First-principles data

Ru5MnSc2Si2 (space group P4/mbm, tetragonal) / r2SCAN / mean Bader charge (Sc) 1.63 e / mean Bader charge (Mn) 0.63 e / mean Bader charge (Ru) -1.03 e / mean Bader charge (Si) 0.63 e
Al4Ta2Zr (space group I4/mmm, tetragonal) / r2SCAN / formation energy -0.42 eV/atom
SnZrPo (space group P4/nmm, tetragonal) / r²SCAN+rVV10 / calculated band gap 0.00 eV
Hf2RhPt (space group Cmcm) / r2SCAN / field gradient Vzz (Rh) -6.51 ×10²¹ V/m² / field gradient's asymmetry (Rh) 0.66
Rh3PbO6 (space group Cmmm, orthorhombic) / r2SCAN / states at Fermi level with spin-orbit coupling 0.30 per eV per atom
MnPd2O6 (space group Pnnm) / r2SCAN / mean Bader basin volume (Mn) 6.7 Å³ / mean Bader basin volume (Pd) 10.7 Å³ / mean Bader basin volume (O) 10.3 Å³
MnTlSeF2 (space group P4/mmm, tetragonal) / r2SCAN / interband ε2 (3 eV) 1.5 / interband ε2 (5 eV) 4.0
Pt6Pd2LaCaB2 (space group P6/mmm, hexagonal) / r2SCAN / interband ε2 (3 eV) 16 / interband ε2 (5 eV) 6.3
AcBa2KS4 (space group P2/m, monoclinic) / r²SCAN+SOC / valence spin splitting 0.00 meV / valence spin splitting coefficient α 0.00 eV Å / conduction spin splitting 0.00 meV / conduction spin splitting coefficient α 0.00 eV Å
Ga4IrRh2Ba (space group R-3m, rhombohedral) / r2SCAN / formation energy -0.59 eV/atom
C15 Ni2Np / r2SCAN / permittivity at 633 nm (ε1) -0.22 / permittivity at 633 nm (ε2) 27
ZnCuIr2Ba4 (space group P-6m2, hexagonal) / r²SCAN+rVV10 / states at the Fermi level 0.72 per eV per atom